Simulation summary

RbCsAg<sub>3</sub>AuP<sub>2</sub> in #8 by PET-OMat-S (machine-learned potential) -> Hill shear modulus 3.49 GPa, Young's modulus E in the Hill approximation 10.00 GPa, highest zone-center phonon frequency of the computed cell 401.9 cm⁻¹, formation energy referenced to the I-4m2 phases of RbCsAu<sub>4</sub>P<sub>2</sub> and RbCsAg<sub>4</sub>P<sub>2</sub> -3.779 meV per atom, VRH Poisson's ratio 0.431, polycrystalline longitudinal sound velocity 2.421 km/s
Ba<sub>2</sub>LaZrO<sub>6</sub> in #12, at 12 GPa by DFT-r2SCAN -> min. optical phonon freq. at Γ (imag. as negative) 78.06 cm⁻¹
diindium pentatelluride (In<sub>2</sub>Te<sub>5</sub>) in #12, +1.5% uniaxial strain along [010] by r2SCAN+D3(BJ) -> energy relative to the unstrained structure 1.181 meV per atom, uniaxial stress (+ tensile, − compressive) 0.724 GPa
Nb<sub>6</sub>VZn in #139 by DFT-r2SCAN -> density of states N(E) averaged over approximately E<sub>F</sub> ± 0.2 eV 1.177 states/eV per atom
CdInSbS in R3m by DFT (LDA) -> cell volume per atom 29.1 Å^3/atom
tetragonal SiS2 in I-42d, +1% uniaxial strain along [100], other dimensions held by DFT-PBEsol -> energy relative to the unstrained structure 0.354 meV per atom, uniaxial stress (+ tensile, − compressive) 0.527 GPa
Li2Ag2TiS4 in C222 by HSE12s+SOC -> cell volume per atom 25.7 Å^3/atom
Zr<sub>2</sub>VN<sub>3</sub> in #38 by DFT-PBEsol -> density of states N(E) averaged over approximately E<sub>F</sub> ± 0.2 eV 0.584 states/eV per atom, Hill shear modulus 150.6 GPa, Young's modulus E in the Hill approximation 378.9 GPa, direction-averaged Drude plasma frequency 3.364 eV, orientationally averaged ρλ figure of merit 14.37 10⁻¹⁶ Ω m², VRH Poisson's ratio 0.258
TiNbAl in #194, +1.2% shear strain between [11-20] and [1-100] by MACE-MPA-0 (machine-learned potential) -> energy relative to the unstrained structure 0.550 meV per atom, shear component of the stress tensor 0.874 GPa
SrPtP in P-6m2 by rSCAN -> density of states N(E) averaged over approximately E<sub>F</sub> ± 0.2 eV 0.431 states/eV per atom, average Fermi velocity 6.387 10⁵ m/s
PtHgF₆ in R-3, #148 by DFT-PBEsol (remark: without LO-TO splitting) -> highest optical phonon frequency at Γ 579 cm⁻¹
CdHg<sub>2</sub>Zn<sub>2</sub>Se<sub>5</sub> in #160, +1.2% biaxial strain in the (0001) plane by DFT-r2SCAN -> energy relative to the unstrained structure 2.115 meV per atom, direction-averaged in-plane stress σ<sub>ip</sub> (positive for tension) 1.053 GPa
Sr<sub>3</sub>Al<sub>2</sub>As<sub>4</sub> in #15, +0.75% biaxial strain in the (100) plane by DFT-PBEsol -> min. optical phonon freq. at Γ (imag. as negative) 52.80 cm⁻¹
RbKCu<sub>2</sub>O<sub>2</sub> in #38 by DFT-HSE06 -> cell volume per atom 23.3 Å^3/atom
ZrGe2CuN in P4/mmm by PET-OMAD-S (machine-learned potential) -> cell volume per atom 15.6 Å^3/atom
LuAlBr<sub>6</sub> in #5 by GAM (remark: doubtful: it includes the strain energy of another functional's geometry) -> formation energy -1.27 eV per atom
KLa<sub>2</sub>FeO<sub>6</sub> in #148 by DFT-HSE06 -> formation energy -2.30 eV per atom
ReOs<sub>7</sub> in #187 by WC -> calculated bandgap energy 0.00 eV
NbV<sub>2</sub>Mn<sub>3</sub>Al<sub>6</sub> in #44 by DFT-PBEsol -> cell volume per atom 13.1 Å^3/atom
Sn5SiP6 in Cm by DFT (LDA) (remark: doubtful: it includes the strain energy of another functional's geometry) -> formation energy referenced to the R3m phases of SiP and SnP 19.01 meV per atom
MgCo<sub>6</sub>P<sub>4</sub> in #187 by PET-OMat-S (machine-learned potential) -> formation energy -0.65 eV per atom
ZrSn<sub>2</sub>CuN in #123 by DFT-HSE06 -> calculated bandgap energy 0.00 eV
ScCo<sub>2</sub>Pb in #225 by DFT-PBEsol -> magnetization M 0.27 Bohr magnetons per atom
manganese(II) hexafluorotitanate (MnTiF<sub>6</sub>) in #148 by r2SCAN+rVV10 -> formation energy -3.45 eV per atom